Calculated properties

* the reaction Ti(NH3)Cl2* → Ti(NH2)Cl2* + H* on N/Ti-terminated TiN(100): r²SCAN+rVV10//rev-vdW-DF2 (remark: the same calculation in rev-vdW-DF2 missed its lab check) E_a from the adsorbed reactant 0.69 eV
* solid In(py)Br3, molecular crystal, space group Pbca, 8 formula units per primitive cell: rev-vdW-DF2 (remark: this method missed its lab check on differences between like compounds; the crystal's structure is less sure, from a coarse mesh) ZPE correction to the sublimation energy -1.7 kJ/mol
* BuSH adsorbed on bare Ru(0001), coverage 0.99 per nm², intact: r²SCAN+rVV10 (remark: at best metastable, as a reacted form is lower in r2SCAN+rVV10) sum of the net atomic Bader charges over the adsorbate -0.01 e, work function change upon adsorption -1.16 eV
* low-density non-crystalline InGaZnO₄ (mass density 4.75 g/cm³), O atom (neighbours Ga at 1.88 Å (which has 4 O), Ga at 1.95 Å (4 O), Ga at 2.02 Å (4 O); 1.68 Å from the defect) at an O vacancy (charge +2; the missing O was bonded to 1 In and 2 Ga; nearest metals Ga at 1.9 Å, Ga at 2.0 Å, In at 2.4 Å, Ga at 3.3 Å and Ga at 3.5 Å): r²SCAN with a full core hole (remark: such values missed their lab check; a learned potential made the glass) defect-induced shift of the same atom's O K-edge onset 0.19 eV, shift in the center of gravity of the O K-edge absorption relative to the same atom without the defect -0.11 eV
* gaseous Mo(NtBu)2F2⁺, doublet, cation of: bis(tert-butylimido)difluoromolybdenum: ωB97X-D3(BJ) Hirshfeld charge q(Mo) 1.01 e, Hirshfeld charge on each tert-butylimido ligand 0.21 e, Hirshfeld atomic charge of each F -0.21 e, Mo Hirshfeld spin population -0.22, Hirshfeld spin population on each tert-butylimido ligand 0.62, Hirshfeld spin density on each fluorine atom -0.01
* alpha-Al₂O₃ (R3̄c, No. 167), substitutional N impurity at the O site neighboring an Al vacancy (N_O–V_Al), charge -3, spin 1/2, about C1 symmetry, nucleus: Al with 1 N at 1.83 Å and 5 O at 1.86 to 1.99 Å, 1.83 Å from the atom with the most spin: r²SCAN on HSE06 geometries ²⁷Al C_Q -11.0 MHz, ∫(ρ↑ − ρ↓) dV over the atom's Voronoi cell 0.001 electrons
* gaseous InBr3(C2H4)⁺, doublet, cation of: tribromo(ethylene)indium: ωB97X-D3(BJ) shortest centre–ligand In–Br bond distance 2.381 Å, maximum centre-to-ligand In–Br distance 2.522 Å, shortest centre–ligand In–C bond distance 2.558 Å, maximum centre-to-ligand In–C distance 2.570 Å, θ_min(Br–In–Br) 71 degrees, maximum Br-In-Br angle 132 degrees
* ligand exchange reaction [Ru(NH₃)₃(H₂O)₃]²⁺ + NH₃ → [Ru(NH₃)₄(H₂O)₂]²⁺ + H₂O in water: ωB97M-V/SMD//B3LYP-D4 with 12 explicit outer waters (remark: this method missed its lab check; the method's mean absolute error on like measurements is 1.8 log units) log10 K_assoc at T = 25 °C 6.0, standard reaction Gibbs energy at 25 °C -34.1 kJ/mol
* Ta(CH₃)₃Cl₂ + Si₂H₆ → TaH(CH₃)₃Cl + SiH₃SiH₂Cl (gas-phase ligand exchange): ωB97X-D3(BJ) entropy of activation at 298 K with respect to the free reactants (singlet channel, 1 bar standard state) -172.7 J/(mol K), ZPE correction to the singlet barrier height measured from the isolated reactants 9.2 kJ/mol
* H₃PO₄-promoted aqueous-phase hydrolysis of the Si-O linkage in the Si(OSiH₃)(OH)₂-OSiH₃ cluster representing SiO₂, 3 further explicit waters, etchant at 1 mol/L, associative path: LC-ωPBE-D3(BJ)/SMD//B3LYP-D4 (remark: this method missed its lab check) G(reactant complex) − G(separated reactants) at 25 °C 21.7 kJ/mol, relative Gibbs energy of TS1 (Si-O bond forming and H transfer, 25 °C, separated reactants taken as zero) 65.5 kJ/mol, ΔG of the first intermediate (adduct) vs. separated reactants at 25 °C 55.9 kJ/mol, Gibbs energy ΔG of the 2nd intermediate (addition complex) relative to the infinitely separated reactants at 25 °C 83.3 kJ/mol, relative Gibbs energy of the post-reaction complex (25 °C, separated reactants as zero) 32.0 kJ/mol
* isolated He⁰–Lu⁰ atom pair, lowest electronic state found, classical scattering by the repulsive part of the potential, by centre-of-mass energy: scalar-relativistic LDA (remark: not checked against measurements) momentum-transfer cross section at 100 eV 1.70 Å², momentum-transfer cross section at 300 eV 0.877 Å², momentum-transfer cross section at 1000 eV 0.377 Å², momentum-transfer cross section at 3000 eV 0.153 Å²
* Cu₂O(100) with 5.6×10¹⁴ cm⁻² bridging OH (copper native oxide model), reaction O-H* + Ru(tmm)(CO)3 → O-Ru(CO)3(tmm·H)* (Ru(tmm)(CO)3 = tricarbonyl(trimethylenemethane)ruthenium) at a full inhibitor layer of (dimethylamino)trimethylsilane (bound by SiMe3(NMe2) + H* → SiC3H9* + C2H7N; 2.8 per nm²), less one molecule per cell,, 1.43 nm² cell: r²SCAN+rVV10 (remark: not checked against measurements) E_TS − E(separated reactants) 0.45 eV, activation barrier from the adsorbed state 1.22 eV, change in transition-state energy due to the inhibitor (inhibited − uninhibited, most favorable site on each) 0.26 eV, reaction energy before product desorption, relative to the separated reactants -0.03 eV
* aqueous cleavage of the Si-Si bond of SiF-Si across the dimer of a nine-atom cage cut from Si(100) and capped with H (a cluster model of silicon) by water, 3 further explicit waters, in pure water, direct path with no adduct: PBE0-D3(BJ)/SMD//B3LYP-D4 (remark: this method missed its lab check; a lower path may exist) Gibbs free energy barrier at 25 °C (largest rise from the reactants or any preceding minimum) 86.4 kJ/mol, per-bond log10 TST rate (rate in s⁻¹) in water alone at T = 25 °C -2.3
* Zn-doped orthorhombic Pbcn Hf₀.₅Zr₀.₅O₂ with 3.12% of cation sites doped and charge-compensating O vacancies on 1.56% of O sites, stress-free, one quasi-random Zr16Hf15ZnO63 cell: DFT-PBEsol (remark: not checked against measurements) smallest pseudocubic lattice constant 4.959 Å, intermediate pseudo-cubic cell parameter 5.191 Å, longest pseudocubic lattice constant 5.662 Å
* dissociation of adsorbed HCN into adsorbed CH and adsorbed N on the N-terminated (101̄1) surface of ε-TaN: RPBE//rev-vdW-DF2 (remark: not checked against measurements) reaction energy at infinite separation of the adsorbed species -0.62 eV
* free-standing rutile (P42/mnm) TiO₂(101) slab with 6 cation layers, 2×1 cell, with 1 NH3 taken up on each face per 50 Å² cell: r²SCAN+rVV10 (remark: not checked against measurements) eff. coordination no., cation layer 1 from the surface, avg. of both faces 4.5, eff. coordination no., cation layer 2 from the surface, avg. of both faces 5.7, eff. coordination no., cation layer 3 from the surface, avg. of both faces 5.9